Calculated properties

We ran DD-PBE0 on HSE06 geometries on a Ni substitutional on Si in 4H-CSi (4H crystal, hexagonal (h) silicon lattice site, Q = +1, electron spin 1/2, roughly Cs defect geometry) and found that its summed spin population Σρ(C) is 0.35 electrons, its summed spin population Σρ(Ni) is 0.56 electrons and its summed spin population Σρ(Si) is 0.09 electrons.